DFT results

| compound | symmetry | system | functional | result |
|---|---|---|---|---|
| FeNi3Pt4 | I4/mmm, No. 139 | - | r2SCAN + SOC | magnetic anisotropy constant 0.27 MJ/m³; magnetic anisotropy energy 0.044 meV per magnetic atom |
| CaAgAuGa2 | Imm2, No. 44 | - | r2SCAN | field gradient Vzz (Ag) 1.71 ×10²¹ V/m²; field gradient's asymmetry (Ag) 0.87 |
| La3FeAl3Si2 | P-62m, No. 189 | - | r2SCAN | field gradient Vzz (La) 8.07 ×10²¹ V/m²; field gradient's asymmetry (La) 0.34; quadrupole coupling size (La) 40.2 MHz; highest NQR line (La) 8.52 MHz; field gradient Vzz (Fe) -5.19 ×10²¹ V/m²; field gradient's asymmetry (Fe) 0.53 |
| filled skutterudite CeFe4P12 | - | at 300 K | r2SCAN | frequency below which heat is carried in 100 nm grains (50%) 177 cm-1; frequency below which heat is carried in 100 nm grains (90%) 296 cm-1 |